Task: estimate the r²SCAN result for Ni2Pt3Au (P4/mmm).
Answer: volume-normalized absorption cross section of a small nanosphere in water (400–700 nm) 15 μm²/μm³ and volume-normalized absorption cross section of a small nanosphere in water (700–1350 nm) 3.2 μm²/μm³

Task: estimate the r²SCAN result for CrAlGe (Fdd2).
Answer: volume-normalized absorption cross section of a small nanosphere in water (400–700 nm) 7.4 μm²/μm³ and volume-normalized absorption cross section of a small nanosphere in water (700–1350 nm) 4.0 μm²/μm³

Task: estimate the r²SCAN result for Sc5NiIn4 (P4/mmm).
Answer: volume-normalized absorption cross section of a small nanosphere in water (400–700 nm) 15 μm²/μm³ and volume-normalized absorption cross section of a small nanosphere in water (700–1350 nm) 7.8 μm²/μm³

Task: estimate the r²SCAN result for Ru2Ir (Pnma).
Answer: volume-normalized absorption cross section of a small nanosphere in water (400–700 nm) 5.6 μm²/μm³ and volume-normalized absorption cross section of a small nanosphere in water (700–1350 nm) 3.2 μm²/μm³

Task: estimate the r²SCAN result for Sc2HfRu2 (Cmmm).
Answer: volume-normalized absorption cross section of a small nanosphere in water (400–700 nm) 13 μm²/μm³ and volume-normalized absorption cross section of a small nanosphere in water (700–1350 nm) 4.6 μm²/μm³

Q: What does r²SCAN give for Mg4Au5Ge (P4/mmm)?
A: The volume-normalized absorption cross section of a small nanosphere in water (400–700 nm) is 10 μm²/μm³ and the volume-normalized absorption cross section of a small nanosphere in water (700–1350 nm) is 2.2 μm²/μm³.

Q: What does r²SCAN give for NaAlSi (P4/nmm)?
A: The volume-normalized absorption cross section of a small nanosphere in water (400–700 nm) is 2.7 μm²/μm³ and the volume-normalized absorption cross section of a small nanosphere in water (700–1350 nm) is 1.1 μm²/μm³.

Q: What does r²SCAN give for La8RhIr3Au3 (R-3m)?
A: The volume-normalized absorption cross section of a small nanosphere in water (400–700 nm) is 18 μm²/μm³ and the volume-normalized absorption cross section of a small nanosphere in water (700–1350 nm) is 6.0 μm²/μm³.

Q: What does r²SCAN give for CaPdZnAl (R3m)?
A: The volume-normalized absorption cross section of a small nanosphere in water (400–700 nm) is 42 μm²/μm³ and the volume-normalized absorption cross section of a small nanosphere in water (700–1350 nm) is 4.6 μm²/μm³.

Task: estimate the r²SCAN result for Pd7Cu2Au3 (Fmmm).
Answer: volume-normalized absorption cross section of a small nanosphere in water (400–700 nm) 20 μm²/μm³ and volume-normalized absorption cross section of a small nanosphere in water (700–1350 nm) 4.2 μm²/μm³

Q: What does r²SCAN give for LaNi6Al6 (Immm)?
A: The volume-normalized absorption cross section of a small nanosphere in water (400–700 nm) is 17 μm²/μm³ and the volume-normalized absorption cross section of a small nanosphere in water (700–1350 nm) is 4.5 μm²/μm³.

Q: What does r²SCAN give for ScAg2Ga (P63/mmc)?
A: The volume-normalized absorption cross section of a small nanosphere in water (400–700 nm) is 16 μm²/μm³ and the volume-normalized absorption cross section of a small nanosphere in water (700–1350 nm) is 7.7 μm²/μm³.